DFT results

At the BEEF-vdW level, YRa2SbO6 [Fm-3m] (remark: doubtful) shows a mh* (harmonic average over directions) of 1.571 m_e. At the SG4 level, the lithium yttrium telluride LiYTe2 [P-3m1] shows an enthalpy of formation of -1.29 eV/atom. At the HISS+SOC level, Al2AsSb [Pmn21] shows a theoretical lowest direct band-gap energy E_dir of 1.627 eV. At the SCAN level, the scandium yttrium nitride ScYN2 [P4mm] shows a mh* (harmonic average over directions) of 0.369 m_e. According to r²SCAN, SrRu2GeAs [I4mm] (+3% biaxial strain in the (001) plane) (remark: without LO-TO splitting) has a highest phonon wavenumber at q = 0 (without LO–TO splitting) of 255 cm-1. At the LDA level, intermetallic MnAl2 [P4/mmm] shows an enthalpy of formation of -0.19 eV/atom. At the r²SCAN level, intermetallic Ti6PtAg [Pm-3] shows a room-temperature resistivity of 62.7 micro-ohm cm. According to r2SCAN+D4, Ca4AsPF2 [Pmm2] has a theoretical band gap of 1.28 eV. According to r²SCAN, intermetallic InAl2Sn [Fm-3m] has a theoretical band gap of 0.00 eV. At the mTASK level, CrFeF6 [R-3] (remark: not the ground state) shows a net magnetization of 1.00 Bohr magnetons per atom. At the r²SCAN level, WC-type ZrSe [P-6m2] shows a frequency of the highest optical mode at Γ in the computed cell of 246.6 cm-1. According to PBEsol, the indium gallium thallium antimonide InGaTlSb3 [Cc] has an average volume per atom of 33.1 Å³ per atom. At the r²SCAN level, ZrGeO4 [I4_1/amd] (biaxial ε∥ = -0.5%, (001) plane) shows a ΔE vs. the undeformed cell of 0.662 meV atom⁻¹ and a mean biaxial stress (tension positive) of -1.816 GPa. At the PBEsol level, TiVTa6 [P4/mmm] shows a DOS within ~0.2 eV of EF of 1.592 states/eV per atom, a GH of 53.11 GPa, an E_Hill of 145.8 GPa, an elastic stiffness constant C11 of 268.2 GPa, an elastic stiffness constant C12 of 150.0 GPa and an elastic stiffness constant C13 of 155.9 GPa. At the r2SCAN-L level, intermetallic CuAg3Zn4 [P4/mmm] shows a DOS within ~0.2 eV of EF of 0.240 states/eV per atom. According to PET-OMat-S+D3(BJ) (machine-learned potential), SnHf2SSe5 [Cm] (uniaxial ε_[010] = +3%, ε⊥ = 0) (remark: without LO-TO splitting) has a highest phonon wavenumber at q = 0 (without LO–TO splitting) of 284 cm-1.